Simulation summary

- 4H-polytype SiC, (000-1) surface with bilayer steps, remaining dangling bonds terminated by H, reaction C3H8(g) → CH(CH3)2* + H* (dissociative adsorption) at two neighbouring atoms of a step's edge (bare Si and bare Si), 2.62 nm² cell: r2SCAN+rVV10 (remark: this method missed its lab check on barriers; a spin crossing wasn't calculated; a structure isn't fully relaxed) activation energy from the adsorbed state 1.00 eV, overall energy barrier (largest rise from any state to a later one) 1.00 eV
- amorphous Ta2O5 with 4.7×10¹⁴ OH/cm², reaction Ru(tmm)(CO)3 → Ru(tmm)(CO)2* + CO (Ru(tmm)(CO)3 = tricarbonyl(trimethylenemethane)ruthenium), 1.27 nm² cell: optB88-vdW//r2SCAN+rVV10 (remark: not checked against measurements; one patch of a glass that a learned potential made; the slab has a lower form) reaction energy to the adsorbed products, relative to the separated reactants 0.03 eV, net reaction energy with reactants and products at infinite separation 0.33 eV, desorption energy E_des of the gas-phase product 0.31 eV
- gas-phase reaction PbCl2 → PbCl + Cl: CCSD(T)//PBE0-D3(BJ) (remark: spin-orbit coupling is treated only roughly) bond dissociation enthalpy, ΔH_298 319.2 kJ/mol
- Ir(111): cyclo[CH2CH2CH2CH2CH2CH2CH2CH]* → cyclo[CH2CH2CH2CH2CH2CH2CHCH]* + H*: harmonic transition-state theory on rev-vdW-DF2 (remark: this method missed its lab check on barriers) base-10 logarithm of the forward reaction rate constant in s⁻¹ at 200 °C 9.7, base-10 logarithm of the forward reaction rate constant in s⁻¹ at 300 °C 10.3, base-10 logarithm of the forward reaction rate constant in s⁻¹ at 400 °C 10.8, base-10 logarithm of the per-site reverse rate constant in s⁻¹ at 300 °C and unit coverages 5.8
- gas-phase reaction Mo(acac)3 → Mo(acac)2(CH3) + CH3C(O)CHCO, acac: acetylacetonate: ωB97M-V//PBE0-D3(BJ) (remark: not checked against measurements) ΔHr(T = 298 K) 312.7 kJ/mol
- a free-standing (112) film of 6 cation layers cut from anatase (I41/amd) TiO2, with 1 × (O replaced by NH) on each face per 29 Å² cell: one-shot HSE06 on r2SCAN+rVV10 orbitals and geometries (remark: not checked against measurements; sensitive to the arrangement of H) ionisation potential shift relative to the clean slab (measured from the bulk valence band maximum, averaged over the two faces) -0.99 eV
- bare W(110), bis(tert-butylimido)bis(dimethylamido)molybdenum adsorbed on a full inhibitor layer of aniline (bound by aniline → C6H6N* + ½ H2; 2.0 per nm²), 1.48 nm² cell: r2SCAN+rVV10 minimum interatomic distance between H of the adsorbed molecule and W of the substrate surface 2.63 Å, z-position of the precursor Mo relative to the top heavy atom of the undisturbed layer 3.5 Å, adsorbate net charge from Bader analysis -0.05 e
- Si0.5Ge0.5(100)-(2×1):Cl (one Cl per dimer atom), etch step (*Si)GeCl3 → *SiCl + GeCl2(g) (GeCl2 leaving; once the site has reacted with 2 HCl), at the Ge that starts bonded to Cl at 2.15, Cl at 2.16, Cl at 2.16 and Si at 2.45 Å, whose 2.16 Å bond breaks, whose 2.45 Å bond breaks, 1.22 nm² cell: RPBE//r2SCAN+rVV10 (remark: r2SCAN+rVV10 missed its lab check on barriers; includes the strain of a crowded layer; may include the relief of strain in an etched pit; one random arrangement of the alloy) reverse activation energy relative to the adsorbed products 1.65 eV
- gas-phase ion-pair formation e⁻ + Si(OH)2(OEt) → Si(OH)2⁺ + OEt⁻ + e⁻: B2GP-PLYP-D3(BJ)//ωB97X-D3(BJ) (remark: not checked against measurements) thermodynamic energy threshold E_thr at 0 K 10.26 eV
- alpha-BeO, oxygen-site chlorine, with the pure elements as reservoirs: rev-vdW-DF2 with HSE06 band edges (remark: not converged with the cell's size; not checked against measurements) defect formation energy at mid-gap 6.27 eV, stable charge state q at midgap EF 1 e
- clean molybdenum (110) surface, FC6H4NH2 adsorbed, 1.12 nm² cell: rev-vdW-DF2//r2SCAN+rVV10 (remark: this method missed its lab check on desorption) adsorption energy of the intact molecule, negative when bound -2.98 eV
- tetragonal (P42/nmc) phase of ZrO2 doped with Ba on 3.12% of cation sites, with 1.56% of the O sites vacant for charge compensation, clamped to the polar phase's (111) plane at -2% biaxial strain, in its own lowest orientation, one quasi-random Zr31BaO63 cell: HSE06 on r2SCAN+rVV10 geometries (remark: the same calculation in r2SCAN+rVV10 missed its lab check; the tetragonal cell is distorted, and is tetragonal only on average) relative energy (polar Pca2_1 film = 0) -3.6 meV per formula unit
- the gas-phase dissociative electron attachment e⁻ + GeMe2(CF3) → GeMe2 + CF3⁻: B2GP-PLYP-D3(BJ)//ωB97X-D3(BJ) (remark: not checked against measurements; a structure keeps a stray imaginary mode) thermodynamic energy threshold E_thr at 0 K 0.46 eV
- a-SiO2 surface at a coverage of 4.1 OH/nm², band of the rock of CH3 bonded to N (mixed with the antisymmetric Si-O stretch of O bonded to two Si; the 3rd highest in wavenumber of 6 such; 6 modes per cell) at the reacting site after the step O-H* + SiMe2(NMe2)2 → O-SiMe(NMe2)2* + CH4, 1.5 nm² cell: r2SCAN+rVV10 (remark: not checked against measurements; one small patch, and a learned potential made the glass; the product may have lower forms) surface-normal component of the infrared intensity per cell 130 km/mol
- SiH2(NHtBu)2 adsorbed on a free monolayer of MoS2, coverage 0.72 per nm², intact: r2SCAN+rVV10 sum of the net atomic Bader charges over the adsorbate 0.01 e, vacuum level shift ΔE_vac due to adsorption -0.18 eV
- Si36O75H6 model of amorphous SiO2 with a 1:6 OH-to-Si ratio, one Ar atom, at one cell's lowest site, centred 3.01 Å from the nearest atom of the undisturbed glass, closest contact Ar to O 3.11 Å: r2SCAN+rVV10 (remark: not checked against measurements; the glass is a bond-switching model) gas insertion energy E_ins (w.r.t. the free gas, negative for binding) -0.25 eV, E_sol(with ZPE) − E_sol(without ZPE) 0.01 eV
- InGaZnO4 quenched into the amorphous state at 270 K ps⁻¹, O atom (bonded to 2 In and 2 Zn at 1.95 to 2.27 Å), defect-free, quenched sample 2: DFT-r2SCAN (remark: such values missed their lab check; a learned potential made the glass) NQCC C_Q for ¹⁷O 2.48 MHz, η (EFG) 0.30
- polar Pca2₁ phase of Hf0.5Zr0.5O2 with 12.5 cat.% Al and 12.5 cat.% Ta, stress-free, one quasi-random Hf12Zr12Al4Ta4O64 cell, uniform polarization reversal with the polar and spacer layers swapping roles: DFT-PBEsol (remark: the same calculation in r2SCAN+rVV10 missed its lab check; real films switch at far lower fields) intrinsic Ec from the steepest slope of the path (forward) 6.1 MV/cm, intrinsic switching field from the maximum slope of the energy path, backward 5.6 MV/cm
- clean 2×1-reconstructed Si(001) surface with one P atom at the nearest like surface site to which the reaction site is not bonded, reaction SiH3CH3(g) → SiH2CH3* + H* (dissociative adsorption) at the two atoms of one dimer (bare Si and bare Si), 2.36 nm² cell: r2SCAN+rVV10 (remark: this method missed its lab check on barriers) activation energy from the adsorbed state 0.33 eV, transition state energy with respect to the isolated reactants -0.29 eV, reverse activation energy 2.10 eV, overall energy barrier (largest rise from any state to a later one) 0.33 eV
- the gas-phase reaction Al(N(CH3)2)I2 → AlHI2 + CH3NCH2: ωB97M-V//PBE0-D3(BJ) (remark: not checked against measurements) ΔHr(T = 298 K) 186.6 kJ/mol
- hydroxylated bixbyite In2O3(111), with 3.4 bridging OH per nm², after replacing 0.6 OH per nm² by Cl, 1.78 nm² cell: r2SCAN+rVV10 number of back bonds broken in the simulation cell 0.0
- unsupported (111) nanosheet comprising 5 cationic layers of m-HfO2 (P21/c), with 1 × (O added as a peroxide) on each face per 49 Å² cell: r2SCAN+rVV10 (remark: the same calculation in HSE06 missed its lab check; the k-mesh can miss a band edge) mean bulk-based ionization potential (IP) of the top and bottom surfaces 7.59 eV
- gas-phase dissociative ionization e⁻ + MoMeF → MoMe + F⁺ + 2 e⁻: CCSD(T)//ωB97X-D3(BJ) (remark: not checked against measurements) thermodynamic energy threshold E_thr at 0 K 22.48 eV
- polar orthorhombic (Pca21) HfO2 with La on 6.25% of the cation sites, Sc on 6.25% of the cation sites and compensating vacancies on 3.12% of the O sites, stress-free, one quasi-random Hf28La2Sc2O62 cell, lowest unconstrained path found for polarization reversal in 32 formula units: r2SCAN+rVV10 volume per cation at the transition state 33.50 Å^3, computed bandgap (at the transition state) 3.61 eV